SnHf2SiO8 in Cmm2, (010) plane strained biaxially by +1.5% by MACE-MPA-0 (machine-learned potential) => cell volume per atom 11.6 Å³ per atom
VTaO5 in Cmcm by HSE06 => computed lowest direct bandgap 2.176 eV
B4AlNP4 in R3m by PBEsol+D3 => computed bandgap 1.04 eV
AlIn3N3As in P3m1 by r2SCAN => cell volume per atom 17.1 Å³ per atom
GaAu4La2Sb in R-3m, (10-10) plane strained biaxially by -1.2% by PW91 => computed bandgap 0.00 eV
MnAgRb2F6 in Fm-3m by optB86b-vdW => magnetization M 0.40 Bohr magnetons per atom
CrWSe4 in P-6m2 by GW (G₀W₀@PBE) => computed bandgap 0.94 eV
InGa2P3 in P63mc by HSE06 => computed bandgap 1.68 eV
Co2FeAl in Fm-3m by r2SCAN (remark: doubtful) => electronic density of states near the Fermi level (within about 0.2 eV) 0.275 states/eV per atom, electron spin polarization in an energy window around EF 34.36 %
CrSrO4 in I4_1/amd by PBEsol => electron band mass 1.34 mₑ
CsKAu2 in P4/mmm by PET-OMat-S (machine-learned potential) => shear modulus (VRH average) 6.15 GPa, E_VRH 15.82 GPa, C11 21.80 GPa, C12 7.50 GPa, C13 9.88 GPa, C33 14.70 GPa
Ti2LaRbS6 in P4/mmm by PBE => electronic density of states near the Fermi level (within about 0.2 eV) 0.199 states/eV per atom